Calculated properties

| Compound | Space group | Method | Average ε∞ | Zero-frequency electronic refractive index (directional average) | Optical birefringence (extraordinary minus ordinary) |
|---|---|---|---|---|---|
| Li2RbH3 | #139 | r2SCAN+D3(BJ) | 3.177 | 1.782 | -0.039 |